Simulation summary

Compound & Space group & Case & experiment & Functional & Remark & Result \\
\hline
Ca3Pd12Ag intermetallic & Im-3m & (100) facet & - & r2SCAN+rVV10 & - & surface energy per unit area 1.63 J m⁻² \\
Ti3C & Immm & - & - & r2SCAN meta-GGA & - & equilibrium crystal shape (ECS) elongation 1.07; equilibrium crystal shape (ECS) flatness 1.1; Wulff area ratio A_{hkl}/A_total for the dominant form 29 %; ⟨γ⟩_Wulff 2.06 J m⁻²; formation energy ΔEf for a 5 nm crystallite -0.238 eV atom⁻¹; sphericity (Wulff construction) 0.91 \\
Li4RhH4 & I4/m & - & - & DFT (PBEsol) & - & calculated energy band gap 0.00 eV \\
ordered Bi2Te0.5Se2S0.5 & R-3m & - & - & r2SCAN+rVV10 & - & ΔEf -0.39 eV atom⁻¹ \\
NiCuZn2 intermetallic & Pmmn & (001) facet & - & the study of adsorption in HSE06 (starting from r2SCAN's structures) & - & HSE06 adsorption energy of H -0.32 eV; adsorption energy E_ads of CH3 calculated with the HSE06 hybrid functional 1.13 eV; HSE06 adsorption energy difference E_ads(H) − E_ads(CH3) -1.44 eV \\
TiGeO4 & Cmcm & O vacancy defect & - & the study of a defect (r2SCAN, against HSE06's band edges, with one trapped carrier's self-interaction removed) & - & defect formation energy for a midgap Fermi level, minimized over the allowed atomic chemical potentials -1.08 eV \\
ZnTe & F-43m & - & formation enthalpy -28.1 kcal/mol (298 K) & r2SCAN+rVV10 & - & ΔEf -0.53 eV atom⁻¹ \\
Sc3GaO6 (scandium gallium oxide) & Ia-3 & - & - & r2SCAN meta-GGA & - & ΔEf -3.38 eV atom⁻¹ \\
NbW3Mo2 intermetallic & Imma & (132) facet & - & r2SCAN meta-GGA & - & electron work function 4.64 eV \\
Al5LiSb4Te2 & C2 & (20-1) facet & - & r2SCAN+rVV10 & - & surface energy per unit area 0.56 J m⁻² \\
MgRhTl intermetallic & Pmma & - & - & r2SCAN meta-GGA & - & ΔEf -0.23 eV atom⁻¹ \\
WPt3 & C2/m & - & - & r2SCAN meta-GGA & - & mass per unit volume 20.97 g cm⁻³; cohesive energy 6.55 eV atom⁻¹; electronic DOS g(EF) 0.548 per eV per atom \\
Ti5Au4C4 (titanium gold carbide) & R-3m & - & - & r2SCAN meta-GGA & - & mass per unit volume 10.48 g cm⁻³; energy relative to the most stable decomposition products 1 meV/atom; cohesive energy 5.92 eV atom⁻¹; electronic DOS g(EF) 0.24 per eV per atom \\
NaNdGa4Se8 (sodium neodymium gallium selenide) & Fddd & - & - & HSE06 hybrid DFT & 4f levels left out & calculated energy band gap 2.39 eV \\
CuBe11Se12 & Fdd2 & - & - & r2SCANh & - & calculated minimum direct energy gap 0.71 eV; mass per unit volume 3.89 g cm⁻³; energy relative to the most stable decomposition products 336 meV/atom \\
Al3Si (aluminum silicide) & Pm-3m & (100) facet & - & r2SCAN meta-GGA & - & surface energy per unit area 0.86 J m⁻² \\
ordered Cs0.5Li0.5Zn6Al & P-62m & (0001) facet & - & r2SCAN+rVV10 & - & electron work function 1.75 eV \\
Be13Se15 (beryllium selenide) & Pmmn & - & - & r2SCAN+rVV10 & - & ΔEf -0.84 eV atom⁻¹ \\
AlNbN2 (aluminum niobium nitride) & P63/mmc & - & - & r2SCAN meta-GGA & - & net spin moment 0.00 μB/atom \\
YSc3C3 & P2221 & - & - & r2SCAN+rVV10 & - & net spin moment 0.00 μB/atom \\
NiGaSi (nickel gallium silicide) & F-43m & H interstitial & - & r2SCAN meta-GGA & in a cell of 12 atoms, sensitive to the k-mesh & binding energy of a single interstitial H atom -0.99 eV \\
K2SiP2 & Ibam & - & - & HSE06 hybrid DFT & - & ΔEf -0.55 eV atom⁻¹ \\
Cu2PtI5 (copper platinum iodide) & I4/m & - & - & r2SCAN meta-GGA & - & mass per unit volume 6.82 g cm⁻³; energy relative to the most stable decomposition products 75 meV/atom; cohesive energy 2.62 eV atom⁻¹; electronic DOS g(EF) 0.10 per eV per atom \\
InGeSe3 & P-31m & neutral Se vacancy & - & r2SCAN+rVV10 & - & change in total cell magnetization due to one vacancy 0.00 Bohr magnetons \\